Formula	Symmetry	Case	Theory	Remark	Average DOS within approximately ±0.4 eV of the Fermi level [states/eV per atom]
ordered Sn₀.₂₅Ge₁.₇₅C	P3m1	-	DFT-r2SCAN	doubtful	0.140
Ga₅N₂P₂As	Cm	-	DFT-PBE	-	0.063
ordered Sn₀.₃₇₅Si₀.₆₂₅	R3m	with +1.6% equibiaxial strain applied parallel to (0001)	revPBE	-	0.058
TiNb	Cmmm	neutral Ti-on-Nb antisite defect, supercell size: 32 atoms	DFT-PBEsol	-	1.715
NbGe₂	P3₂12	-	DFT-PBEsol	-	0.354
A15 Nb₃Sn	Pm3̄n	neutral Sn-on-Nb antisite defect, supercell size: 32 atoms	DFT-r2SCAN	-	0.760
CsCl-type VMn	-	neutral vanadium-on-Mn antisite defect, supercell size: 32 atoms	DFT-PBEsol	doubtful: the average over energy may be far from the value at the Fermi level itself, and can even change the other way	0.545
2H-TaS₂	-	neutral S-site vacancy, supercell size: 24 atoms	PBE+D3(BJ)	doubtful	0.490